DFT results

Task: estimate the optB88-vdW//r²SCAN+rVV10 result for the reaction [C5H13O2Si]* + Mo(PhEt)2 → [C5H13O2Si]Mo(PhEt)* + PhEt (Mo(PhEt)2 = bis(ethylbenzene)molybdenum) at a full inhibitor layer of trimethoxy(propyl)silane (bound by Si(nPr)(OMe)3 → SiC5H13O2* + CH2O* + ½ H2; 2.0 per nm²) on Mo(110) (clean surface) (1.54 nm² surface unit cell) (remark: not checked against measurements; from a constrained structure, not a true saddle).
Answer: transition-state energy (relative to the separated reactants) 0.75 eV and activation barrier (from the adsorbed state) 1.85 eV